* wurtzite GaN, Li dopant on a Ga site complexed with a Mn dopant on a Ga site, charge +1, spin 1/2, about Cs symmetry, nucleus: Ga with 4 N at 1.92 to 2.00 Å, 3.17 Å from the atom with the most spin, mean of 2 alike: DFT-HSE06 (remark: the ground state is unsure; may not be the lowest state of this charge; may be spin-contaminated; the isotropic part lacks core polarization) A_iso(⁶⁹Ga) 65.6 MHz, axial hyperfine coupling constant b of ⁶⁹Ga (with A∥ = a + 2b) 4.33 MHz